{"compound": "CaFe2SiP", "space_group": "I4mm", "system": "neutral V_Ca center, 25-atom cell, from the pure elements", "method": "MS1", "remark": "doubtful: it includes the strain energy of another functional's geometry", "formation energy [eV]": 1.71}
{"compound": "indium gallium aluminum phosphide (In4Ga3AlP8)", "space_group": "Pm", "system": "neutral V_P center (site 4 of 8), 32-atom cell, from the pure elements", "method": "HSE06", "remark": "doubtful: it includes the strain energy of another functional's geometry", "formation energy [eV]": 2.86}
{"compound": "Bi2Sb2SeTe5", "space_group": "C2/m", "system": "neutral F_i center, 30-atom cell, from the pure elements", "method": "HSE06+D3(BJ)", "remark": "doubtful: it includes the strain energy of another functional's geometry", "formation energy [eV]": -1.96}
{"compound": "magnesium cadmium zinc oxide (MgCdZn2O4)", "space_group": "P-42m", "system": "neutral Zn_Mg center, 32-atom cell, from the pure elements", "method": "r²SCAN", "formation energy [eV]": 2.45}
{"compound": "Ga2Al2AsSb3", "space_group": "P3m1", "system": "neutral V_Sb center (next to 1 Al and 3 Ga), 32-atom cell, from the pure elements", "method": "HSE06", "remark": "doubtful: it includes the strain energy of another functional's geometry", "formation energy [eV]": 3.29}
{"compound": "intermetallic Ba6Pt2Au", "space_group": "P-31m", "system": "neutral V_Pt center, 27-atom cell, from the pure elements", "method": "PBEsol", "remark": "doubtful", "formation energy [eV]": 1.71}
{"compound": "K2H2MnOF5", "space_group": "P21/m", "system": "neutral Mn_i center, 44-atom cell, from the pure elements", "method": "HSE06", "remark": "not the ground state; doubtful: it includes the strain energy of another functional's geometry", "formation energy [eV]": -0.72}
{"compound": "intermetallic La3TiPd12", "space_group": "P4/mmm", "system": "neutral V_Pd center (site 1 of 5), 32-atom cell, from the pure elements", "method": "r2SCAN+SOC", "remark": "doubtful: it includes the strain energy of another functional's geometry", "formation energy [eV]": 1.34}
{"compound": "Cs2PtCl2Br2", "space_group": "Pmm2", "system": "neutral V_Br center, 28-atom cell, from the pure elements", "method": "PBEsol", "formation energy [eV]": 2.74}
{"compound": "cesium copper arsenide (CsCuAs)", "space_group": "C2/m", "system": "neutral V_As center, 36-atom cell, from the pure elements", "method": "PBEsol", "formation energy [eV]": 1.55}
{"compound": "intermetallic Mg2Au", "space_group": "Pnma", "system": "neutral Au_Mg center (site 2 of 2), 24-atom cell, Au-rich", "method": "r2SCAN+SOC", "remark": "doubtful: it includes the strain energy of another functional's geometry", "formation energy [eV]": -0.82}
{"compound": "intermetallic La2Ir3CuAl4", "space_group": "C222", "system": "neutral Cu_Al center (site 1 of 3), 30-atom cell, from the pure elements", "method": "PBEsol", "formation energy [eV]": 1.32}
{"compound": "intermetallic Mg14GaSn", "space_group": "P-6m2", "system": "neutral V_Mg center (next to 2 Ga and 10 Mg), 32-atom cell, from the pure elements", "method": "PBEsol", "formation energy [eV]": 0.71}
{"compound": "ScPdP", "space_group": "P31m", "system": "neutral Sc-on-Pd antisite, 27-atom cell, from the pure elements", "method": "r²SCAN", "formation energy [eV]": 0.89}
{"compound": "intermetallic YAuIn", "space_group": "P31m", "system": "neutral Au_Y center, 27-atom cell, from the pure elements", "method": "MACE-MPA-0 (machine-learned potential)", "formation energy [eV]": 2.27}
{"compound": "SnGe7Si4", "space_group": "Pm", "system": "neutral Sn_i center, 24-atom cell, from the pure elements", "method": "r²SCAN", "remark": "doubtful: the cell, or its vacuum, may be too small for this result", "formation energy [eV]": 4.09}
{"compound": "intermetallic Fe8Zn", "space_group": "I4/mmm", "system": "neutral B_i center, 27-atom cell, Zn-rich", "method": "BEEF-vdW", "remark": "doubtful: it includes the strain energy of another functional's geometry", "formation energy [eV]": 1.43}
{"compound": "Hf3S4Te2", "space_group": "P3m1", "system": "neutral V_Hf center (site 2 of 3), 36-atom cell, from the pure elements", "method": "HSE06+D3(BJ)", "remark": "doubtful: it includes the strain energy of another functional's geometry", "formation energy [eV]": 7.91}
{"compound": "intermetallic Sr2AgZn4Ga3", "space_group": "P-4m2", "system": "neutral Ag_Zn center (site 3 of 3), 30-atom cell, from the pure elements", "method": "MACE-MPA-0 (machine-learned potential)", "formation energy [eV]": 0.16}
{"compound": "indium gallium aluminum phosphide (In2Ga5AlP8)", "space_group": "P3m1", "system": "neutral V_Ga center (site 4 of 5), 48-atom cell, from the pure elements", "method": "AM05", "remark": "doubtful: it includes the strain energy of another functional's geometry", "formation energy [eV]": 4.30}
{"compound": "hafnium zirconium titanium nitride (HfZr2TiN4)", "space_group": "P3m1", "system": "neutral V_N center (next to 3 Hf and 3 Zr), 32-atom cell, from the pure elements", "method": "PET-OMAD-S (machine-learned potential)", "formation energy [eV]": 3.44}
{"compound": "hafnium titanium silicide (HfTiSi4)", "space_group": "Pmma", "system": "neutral Si_Ti center, 48-atom cell, from the pure elements", "method": "r²SCAN", "formation energy [eV]": 4.81}
{"compound": "intermetallic ScIrAu2", "space_group": "P4/mmm", "system": "neutral Ir_Au center, 32-atom cell, from the pure elements", "method": "r2SCAN+SOC", "remark": "doubtful: it includes the strain energy of another functional's geometry", "formation energy [eV]": 0.00}
{"compound": "Zr2Ti2VC5", "space_group": "R-3m", "system": "neutral V vacancy, 40-atom cell, from the pure elements", "method": "vdW-DF3-opt1", "remark": "doubtful: it includes the strain energy of another functional's geometry", "formation energy [eV]": 6.84}
{"compound": "Ga2BAs3", "space_group": "I-4m2", "system": "neutral As_B center, 54-atom cell, from the pure elements", "method": "r²SCAN", "remark": "doubtful", "formation energy [eV]": 0.45}
{"compound": "intermetallic MgSc2Sn", "space_group": "P4/mmm", "system": "neutral Mg_Sc center, 32-atom cell, from the pure elements", "method": "PBEsol", "formation energy [eV]": 0.39}
{"compound": "Na2SnBr4", "space_group": "Cmmm", "system": "neutral Br vacancy (4-fold site), 28-atom cell, from the pure elements", "method": "HSE06", "formation energy [eV]": 2.84}
{"compound": "Mg2Zn3Se4Te", "space_group": "R3m", "system": "neutral V_Mg center (next to 1 Se and 3 Te), 40-atom cell, from the pure elements", "method": "r²SCAN", "remark": "doubtful", "formation energy [eV]": 3.35}
{"compound": "In4P3As", "space_group": "Pmm2", "system": "neutral V_In center (next to 1 As and 3 P), 32-atom cell, from the pure elements", "method": "BEEF-vdW", "remark": "doubtful: it includes the strain energy of another functional's geometry", "formation energy [eV]": 3.66}
{"compound": "intermetallic Y5Ir2Pb", "space_group": "Fmmm", "system": "neutral V_Y center (site 2 of 3), 32-atom cell, from the pure elements", "method": "r²SCAN", "formation energy [eV]": 2.40}
{"compound": "In6NP3As2", "space_group": "Cm", "system": "neutral In vacancy (site 1 of 6), 36-atom cell, from the pure elements", "method": "HSE06", "remark": "doubtful: it includes the strain energy of another functional's geometry", "formation energy [eV]": 3.05}
{"compound": "TaNb2ReS8", "space_group": "Imm2", "system": "neutral Re-on-S antisite (site 2 of 4), 24-atom cell, from the pure elements", "method": "BEEF-vdW", "remark": "doubtful: it includes the strain energy of another functional's geometry", "formation energy [eV]": 4.31}